Calculated properties

According to HSE06 on r²SCAN geometries, the recoil ejection of H from the surface of clean Si(100)-p(2×2) buckled-dimer surface after addition of 3.4 HF per nm² (PKA: H with 1 H–Si bond to the surface, depth from topmost atom: 0.08 Å, direction: outward normal, cell: 1.18 nm², temperature: 0 K) (remark: the same calculation in r2SCAN missed its lab check on differences between elements' cohesive energies) has a neutral H removal energy at frozen geometry of 3.48 eV.
According to RPBE on r²SCAN geometries, the recoil ejection of Cu from the surface of initially bare Cu(111), then modified (added H: 27.3 per nm²) (kick along the outward normal to the Cu atom, which has 9 Cu-Cu and 4 Cu-H bonds to the surface and lies 0.98 Å below the highest atom, 0.66 nm² cell at 0 K) (remark: the same calculation in r2SCAN missed its lab check on differences between elements' cohesive energies) has a neutral Cu removal energy at frozen geometry of 3.60 eV.